{"formula": "Au1 Nb1 Pd2", "sg": "No. 166", "xc": "GGA-PBEsol", "D(E) averaged from about 0.2 eV below to about 0.2 eV above E_F [states/eV per atom]": 0.729, "average v_F [10⁵ m/s]": 5.349, "Voigt–Reuss–Hill shear modulus [GPa]": 50.96, "VRH-averaged elastic modulus E [GPa]": 140.2, "single-crystal elastic constant C11 [GPa]": 258.9, "single-crystal elastic constant C12 [GPa]": 169.6}
{"formula": "Cr1 N1 V2 Zn1", "sg": "No. 123", "case": "constrained to the CrFe2ZnN lattice", "xc": "AM05", "D(E) averaged from about 0.2 eV below to about 0.2 eV above E_F [states/eV per atom]": 1.232, "maximum local spin moment [μB]": 0.000}